First-principles data

CaMgNiH4 (P2_13), carriers: electrons
functional: a calculation of masses (PBEsol's bands fitted to HSE06's, without spin-orbit coupling)
electron mass in HSE06, in the lightest direction: 1.69 mₑ
electron mass in HSE06, in the heaviest direction: 1.69 mₑ
density-of-states mass of the electrons in HSE06: 6.99 mₑ
assured density-of-states mass of the electrons in HSE06: 6.99 mₑ
complexity factor of the electrons in HSE06: 8.4
assured complexity factor of the electrons in HSE06: 8.4

Ca2HfS4 (Pbam), carriers: electrons
functional: a calculation of masses (PBEsol's bands fitted to HSE06's, without spin-orbit coupling)
electron mass in HSE06, in the lightest direction: 0.25 mₑ
electron mass in HSE06, in the heaviest direction: 2.85 mₑ
density-of-states mass of the electrons in HSE06: 0.88 mₑ
assured density-of-states mass of the electrons in HSE06: 0.88 mₑ
complexity factor of the electrons in HSE06: 1.9
assured complexity factor of the electrons in HSE06: 1.9

Zn2SnO4 (dizinc stannate) (P4_122), carriers: electrons
functional: DFT-HSE06
electron mass in HSE06, in the lightest direction: 0.26 mₑ
electron mass in HSE06, in the heaviest direction: 0.27 mₑ
density-of-states mass of the electrons in HSE06: 0.26 mₑ
assured density-of-states mass of the electrons in HSE06: 0.26 mₑ
complexity factor of the electrons in HSE06: 1.0
assured complexity factor of the electrons in HSE06: 1.0

YGeSbO6 (P312), carriers: electrons
functional: a calculation of masses (PBEsol's bands fitted to HSE06's, without spin-orbit coupling)
electron mass in HSE06, in the lightest direction: 0.39 mₑ
electron mass in HSE06, in the heaviest direction: 0.49 mₑ
density-of-states mass of the electrons in HSE06: 0.41 mₑ
assured density-of-states mass of the electrons in HSE06: 0.41 mₑ
complexity factor of the electrons in HSE06: 1.0
assured complexity factor of the electrons in HSE06: 1.0

RbICl2 (rubidium dichloroiodate) (R-3m), carriers: both
functional: a calculation of masses (PBEsol's bands fitted to HSE06's, with spin-orbit coupling)
electron mass in HSE06, in the lightest direction: 0.50 mₑ
electron mass in HSE06, in the heaviest direction: 2.12 mₑ
density-of-states mass of the electrons in HSE06: 1.89 mₑ
assured density-of-states mass of the electrons in HSE06: 1.89 mₑ
complexity factor of the electrons in HSE06: 2.5
assured complexity factor of the electrons in HSE06: 2.5

RhSbSe (P213), carriers: electrons
functional: a calculation of masses (PBEsol's bands fitted to HSE06's, with spin-orbit coupling)
electron mass in HSE06, in the lightest direction: 1.62 mₑ
electron mass in HSE06, in the heaviest direction: 1.62 mₑ
density-of-states mass of the electrons in HSE06: 2.96 mₑ
assured density-of-states mass of the electrons in HSE06: 2.96 mₑ
complexity factor of the electrons in HSE06: 2.5
assured complexity factor of the electrons in HSE06: 2.4

2H-LiNbS2, carriers: both
functional: a calculation of masses (PBEsol's bands fitted to HSE06's, with spin-orbit coupling only for holes)
electron mass in HSE06, in the lightest direction: 0.44 mₑ
electron mass in HSE06, in the heaviest direction: 0.65 mₑ
density-of-states mass of the electrons in HSE06: 1.82 mₑ
assured density-of-states mass of the electrons in HSE06: 1.82 mₑ
complexity factor of the electrons in HSE06: 5.9
assured complexity factor of the electrons in HSE06: 5.9